Computed values

| Formula | Space group | Case | Theory | Remark | Result | experimental value |
|---|---|---|---|---|---|---|
| GaAlNAs | P3m1 | - | DFT (PBE) | - | volume 17 Å³ per atom | - |
| ordered Hf$_{0.25}$Zr$_{0.75}$N | Cmmm | - | DFT-LDA | doubtful: it includes the strain energy of another functional's geometry | energy of formation -2.2 eV per atom | - |
| Co$_2$AgPd | P-6m2 | 1 + 1 superlattice | PET-OMat-S (machine-learned potential) | - | bulk modulus 143 GPa | - |
| CdI$_2$ | - | two-dimensional structure, two layers, parallel, I over a deeper I | DFT-LDA | - | electron affinity 4.0 eV | - |
| SnGe | R-3m | - | DFT (PBE) | - | density of states within about 0.4 eV of the Fermi level 0.207 states/eV per atom | - |
| L10 NiPd | P4/mmm | 1 + 1 superlattice | revPBE | - | net moment 0.5 μB per atom | - |
| TaNb$_3$As$_2$P$_2$ | Pmm2 | - | DFT (PBEsol) | - | lattice constant a 3.371 Å; lattice constant b 3.379 Å; lattice constant c 11.47 Å; density 8.536 g/cm³; mean distance to the nearest neighbour 2.549 Å; mean distance from As to its 6 nearest neighbours 2.588 Å | - |
| ceria (CeO$_2$) | - | - | DFT (PBEsol) | - | computed band gap 2.0 eV | band gap 3.2 eV (bulk) |
| Ag$_2$Cu$_2$NiPdSn$_2$ | Pm | 1 + 1 superlattice | PET-OMat-S (machine-learned potential) | - | bulk modulus 108 GPa | - |
| Ge3Sn | P3m1 | - | DFT (PBEsol) | - | volume 26 Å³ per atom | - |
| FeW | P4/nmm | 2 + 2 superlattice | DFT (PBEsol) | not the ground state | volume 13 Å³ per atom | - |
| SnP | P-3m1 | - | revTPSS | - | density of states within about 0.4 eV of the Fermi level 0.227 states/eV per atom | - |